Compound & Space group & Case & Theory & Remark & Total spin moment m_s of the cell [Bohr magnetons] & Maximum site-projected spin moment [Bohr magnetons] \\
\hline
CsRbLiInCl6 & F-43m, No. 216 & Cd replacing In (Cd_{In}), 1-in-4 replacement & GGA-PBEsol & doubtful & 0.496 & 0.039 \\
ordered PbZr0.5Ti0.5O3 & P4mm, No. 99 & Cu replacing Pb (Cu_{Pb}) (site 2 of 2), 1-in-6 replacement & DFT-LDA & doubtful & 0.000 & 0.000 \\
ZrPCl & P3m1, No. 156 & neutral vacant Cl site (Va_{Cl}), 27-atom supercell at +2.4% (0001) epitaxial strain & optB88-vdW & doubtful: the moment doesn't fit the electron count, so bands are partly filled on this k-mesh & 0.852 & 0.078 \\
Al2NP & R3m & Ge substituting for P, 25% Ge & r2SCAN meta-GGA & doubtful & 0.136 & 0.023 \\
ordered AlP0.25As0.75 & R3m, No. 160 & Si replacing Al (Si_{Al}) (site 1 of 4), in-plane biaxial strain of +3%, (0001) orientation (pseudocubic {111}), 1-in-16 substitution & GGA-PBEsol & doubtful: the moment doesn't fit the electron count, so bands are partly filled on this k-mesh & 0.629 & 0.058 \\
ZrOS & P213, No. 198 & N replacing O (N_{O}), x_N = 12.5% & BLYP & - & 0.938 & 0.281 \\
antiferrodistortive SrTiO3 & - & neutral vacant Ti site (Va_{Ti}), 40-atom supercell & GGA-PBEsol & doubtful: the moment doesn't fit the electron count, so bands are partly filled on this k-mesh & 2.502 & 0.353 \\
In3GaAl2P6 & P3m1 & neutral P vacancy (site 3 of 6), 36-atom cell & GGA-PBEsol & doubtful: the moment doesn't fit the electron count, so bands are partly filled on this k-mesh & 0.501 & 0.052 \\
α-cristobalite SiO2 & P41212 & neutral F interstitial, 24-atom cell & PW91 & - & 1 & 0.265 \\
In8O11N & P1 & middle pair & DFT-LDA & - & 2 & 0.597 \\
HfO2 & P42/nmc & F substituting for O, under -3% of biaxial strain in the (001) plane, 6.25% F & GGA-PBEsol & doubtful: the moment doesn't fit the electron count, so bands are partly filled on this k-mesh & 0.631 & 0.108 \\
SrCaGe & Pnma & neutral Ca vacancy, 24-atom cell & DFT-LDA & doubtful & 0.339 & 0.030 \\
GeSi2N4 & Pm & neutral N vacancy (site 3 of 8), 28-atom cell & GGA-PBEsol & doubtful & 0.500 & 0.034 \\
In3GaAlAs5 & Cm & neutral In-on-As antisite (next to 3 Al and 1 In), 30-atom cell & r2SCAN meta-GGA & doubtful: the moment doesn't fit the electron count, so bands are partly filled on this k-mesh & 1.092 & 0.172 \\
altaite (PbTe) & - & neutral vacant Pb site (Va_{Pb}), 32-atom supercell & revPBE & doubtful & 0.231 & 0.011 \\
ordered In0.5Ga0.5N & Cm, No. 8 & Cd replacing Ga (Cd_{Ga}) (site 1 of 3), x_Cd = 11.1% & GGA-PBEsol & doubtful: the moment doesn't fit the electron count, so bands are partly filled on this k-mesh & 0.553 & 0.114 \\